Computed values

* Na2ClF in P4/mmm, No. 123: PBE+D3(BJ) (remark: doubtful: the cell and its end members may not have kept one structure) mixing enthalpy with respect to Fm-3m NaCl and Fm-3m NaF 131.1 meV/atom